First-principles data

We ran PBEsol on Mg₃NbAu₄ (P4/mmm) (+2% biaxial strain in the (001) plane, other dimensions held) and found that its density of states within about 0.2 eV of the Fermi level is 0.433 states/eV per atom, its energy relative to the unstrained cell is 9.662 meV/atom and its mean in-plane stress, positive in tension is 4.226 GPa.
When RbInTe (Cmcm) is calculated with PBEsol, the density of states within about 0.2 eV of the Fermi level is 0.080 states/eV per atom.
When WVTe4 (Cm) is calculated with r2SCAN-L, the density of states within about 0.2 eV of the Fermi level is 0.447 states/eV per atom.
When BeHg₃STe₃ (R3m) is calculated with PBEsol, the density of states within about 0.2 eV of the Fermi level is 0.057 states/eV per atom.
We ran r2SCAN on YbPd₂Pt (P4/mmm) (remark: doubtful: the average over energy may be far from the value at the Fermi level itself, and can even change the other way) and found that its density of states within about 0.2 eV of the Fermi level is 4.480 states/eV per atom.
When Sn₃S₂Te₄ (P3m1) (+4.5% uniaxial strain along [11-20]) is calculated with LDA, the density of states within about 0.2 eV of the Fermi level is 0.519 states/eV per atom.
We ran r2SCAN on Ti₂Ni₂In (P4/mbm) and found that its density of states within about 0.2 eV of the Fermi level is 0.553 states/eV per atom.
When Ta₄VWMn₂ (P4/mmm) (+3% biaxial strain in the (001) plane) is calculated with r2SCAN, the density of states within about 0.2 eV of the Fermi level is 0.764 states/eV per atom and the mean in-plane stress, positive in tension is 11.42 GPa.